Computed values

r2SCAN meta-GGA predicts that Ba$_{3}$Sr$_{3}$S$_{2}$Se$_{4}$ [No. 5] has an average ε$_{∞}$ of 4.621 and a n$_{avg}$ (long-wavelength limit, mean over directions) of 2.150.
GGA-PBEsol gives Rb$_{2}$PdTe$_{2}$ [No. 71] (remark: doubtful) an average ε$_{∞}$ of 7.580 and a n$_{avg}$ (long-wavelength limit, mean over directions) of 2.753.
GGA-PBEsol gives CsNaOsO4 [I-4] (-0.5% biaxial strain in the (100) plane) (remark: doubtful) an average ε$_{∞}$ of 2.640 and a n$_{avg}$ (long-wavelength limit, mean over directions) of 1.625.
DFT-LDA predicts that Cs2Na2SeIBr [I4mm] has an average ε$_{∞}$ of 2.920, a n$_{avg}$ (long-wavelength limit, mean over directions) of 1.709 and an optical birefringence (extraordinary minus ordinary) of -0.010.
DFT-LDA gives zinc-blende ZnTe (+6.75% shear strain between [001] and [110]) (remark: doubtful) an average ε$_{∞}$ of 9.276 and a n$_{avg}$ (long-wavelength limit, mean over directions) of 3.046. In the lab, unstrained ZnTe (cubic, F-43m) shows a refractive index of 2.684 (at 10000 nm). In the lab, unstrained ZnTe (sphalerite, F-43m) shows an electronic permittivity of 7.28.
r2SCAN meta-GGA gives tetragonal scheelite bismuth vanadium tetraoxide (+3% biaxial strain in the (110) plane, other dimensions held) an average ε$_{∞}$ of 5.958 and a n$_{avg}$ (long-wavelength limit, mean over directions) of 2.441. Experimentally, unstrained BiVO4 (phase not stated) has a refractive index of 2.45 (at 670 nm, mean index).
r2SCAN meta-GGA predicts that Ba$_{2}$SrAs$_{2}$ [No. 164] (remark: doubtful) has an average ε$_{∞}$ of 7.929 and a n$_{avg}$ (long-wavelength limit, mean over directions) of 2.816.
GGA-PBEsol predicts that KY$_{2}$F$_{7}$ [No. 65] has an average ε$_{∞}$ of 2.172 and a n$_{avg}$ (long-wavelength limit, mean over directions) of 1.474.
r2SCAN meta-GGA gives BiSb$_{3}$O$_{2}$Se$_{4}$ [No. 8] (remark: doubtful) an average ε$_{∞}$ of 14.31 and a n$_{avg}$ (long-wavelength limit, mean over directions) of 3.784.
r2SCAN meta-GGA gives FrTl$_{2}$Cl$_{3}$ [No. 139] an average ε$_{∞}$ of 3.272, a n$_{avg}$ (long-wavelength limit, mean over directions) of 1.809 and an optical birefringence (extraordinary minus ordinary) of 0.022.
r2SCAN+D3(BJ)-ATM gives Ca$_{2}$BrF$_{3}$ [No. 224] an average ε$_{∞}$ of 2.530, a n$_{avg}$ (long-wavelength limit, mean over directions) of 1.591 and an optical birefringence (extraordinary minus ordinary) of 0.000.
r2SCAN meta-GGA gives Cu3TaSeS2Te [Cm] an average ε$_{∞}$ of 6.711 and a n$_{avg}$ (long-wavelength limit, mean over directions) of 2.591.